{"compound": "orthorhombic CaHfO3", "system": "temperature: 300", "method": "Boltzmann equation in PET-MAD, on a structure that the potential relaxed and DFT didn't", "ratio of coherences' conductivity κC to total lattice thermal conductivity at 300 K (Boltzmann equation, machine-learned force field) [%]": 10.00, "proportion of heat-carrying phonon scattering due to 4-phonon interactions at 300 K (Peierls-Boltzmann equation, machine-learning force field) [%]": 7.0, "phonon MFP at 50% of cumulative κL at 300 K from the Boltzmann transport equation with an MLIP [nm]": 18.9, "aa component of the lattice thermal conductivity tensor at 300 K (phonon Boltzmann equation, ML interatomic potential) [W/(m K)]": 4.22, "MLIP-BTE κl ∥ b at 300 K [W/(m K)]": 5.22, "MLIP-based BTE lattice thermal conductivity along c at 300 K [W/(m K)]": 5.98}